Computed values

Formula  Symmetry  Case  Functional  Calculated smallest direct gap [eV]
BeZnTe₂  P3m1, trigonal  (11-20) surface plane, 6.2 Å thick film  HSE06 hybrid DFT  3.007
BaSrSeTe  R3m, rhombohedral  (11-20) surface plane, 7.0 Å thick film  HSE06 hybrid DFT  1.864